Computed values

Crystal  Theory  Minimum adsorbate–surface C–Ir distance [Å]  r_max(C–C), adsorbate-internal bonds [Å]  C–H bond length in the adsorbate [Å]
cyclo-C(CH2CH3)CH2CH2CH2CH adsorbed on Ir(100)  rev-vdW-DF2  2.14  1.54  1.15